First-principles data

crystal  case  functional  remark  vertical emission energy if radiative (electron capture at charge +2) [eV]  vertical photoionization energy (electron release from charge +1) [eV]
monoclinic HfO2  sulfur at the oxygen position complexed with hydrogen at an interstitial site, O sublattice position coordinated by 3 Hf atoms, mean separation 2.08 Å, total spin magnetization 1 μB (charge state +2), 0 μB (charge state +1)  HISS  it has rearranged away from the named sites; one charge is never the lowest (negative U); such values missed their lab check  3.16  5.95